Ca<sub>2</sub>In<sub>7</sub>Sn<sub>2</sub> (space group C2/m, monoclinic) | r²SCAN | elastic stiffness constant C<sub>44</sub> 10.1 GPa | elastic stiffness constant C<sub>55</sub> 18.6 GPa | elastic stiffness constant C<sub>66</sub> 10.3 GPa | elastic stiffness constant C<sub>15</sub> -1.7 GPa | elastic stiffness constant C<sub>25</sub> 0.9 GPa | elastic stiffness constant C<sub>35</sub> 2.4 GPa
NaCoFeF<sub>6</sub> (space group P-31c, trigonal) | r²SCAN+U | electron eff. mass (ab plane) 49 m0